DFT results

Formula  Case  Theory  Remark  Vacuum level (VL) shift due to the adsorbate, referenced to the adsorbate-free surface [eV]
surface-hydroxylated m-HfO$_2$($\bar{1}$11) (2.3 OH_t and 2.3 OH_br per nm²)  reacted hexafluoroacetylacetone (enol) (split into C5HF6O2 (on Hf) and H (on O)), adsorbed at a surface density of 0.76 × 10¹⁴ per cm²  r²SCAN on r²SCAN+rVV10 geometries  other products may be lower  -0.06
amorphous Al$_2$O$_3$ with a surface fluorine density of 7.2 nm⁻²  intact adsorbed ClF3, adsorbed at a surface density of 0.90 × 10¹⁴ per cm²  r²SCAN on r²SCAN+rVV10 geometries  one small patch, and a learned potential made the glass; the surface is metastable, as it has a lower form; partly dissociated, with a bond stretched by over 18%; a bond of the surface opens  -0.44